crystal; method; dTS(Al-Br), breaking bond [Å]; imaginary frequency of the transition state (magnitude, rigid slab) [1/cm]; q_ads(TS), net Bader charge [e]; ΔE_ZPE‡ for the forward reaction [eV]
AlBrI2* → AlI2* + Br* over the clean Al-terminated D023-ZrAl3(110) surface; rev-vdW-DF2; 2.96; 44; -1.32; -0.01